Within GGA-PBEsol, the (001) O5 Ti4 surface (I4/m, No. 87) (8.3 Å film) is found to have a work function of 2.21 eV.
The (111) surface of Ti3Sb (Pm-3m) (7.1 Å film) was studied in r²SCAN, where its work function equals 4.01 eV.
Within HSE12s, the (311) surface of Mg2Si (Fm-3m) (5.7 Å film) is found to have a work function of 4.37 eV.
the (100) Ge1 Y1 surface (Pnma, No. 62) (3.9 Å film) was studied in optB86b-vdW, where its work function equals 3.01 eV.
Within SOGGA, the (110) Co1 U1 surface (I213, No. 199) (4.4 Å film) is found to have a work function of 3.49 eV.
Within vdW-DF-C09, the (110) Ag1 La1 Mg1 Y1 surface (P4mm, No. 99) (7.9 Å film) is found to have a work function of 2.69 eV.
Within r²SCAN, the (11-20) surface of Mg2LaAu4Zn (R-3m) (4.5 Å film) is found to have a work function of 3.88 eV.
Within r²SCAN, the (100) surface of Sr5Zn2 (C2/c) (9.1 Å film) is found to have a work function of 2.50 eV.
Within HSE06, the (100) In2 Te1 surface (C2/m, No. 12) (12.9 Å film) (remark: doubtful) is found to have a work function of 4.47 eV.
Within LDA, a (110) slab of dinickel boride (Ni2B) (Fm-3m, No. 225) (8.5 Å film) is found to have a work function of 5.31 eV.
Within rev-vdW-DF2, the (100) Ir1 Rh3 surface (I4/mmm, No. 139) (5.7 Å film) is found to have a work function of 5.39 eV.
Within HSEsol, the (101) Ca1 La4 Y1 surface (P4/mmm, No. 123) (10.7 Å film) is found to have a work function of 2.89 eV.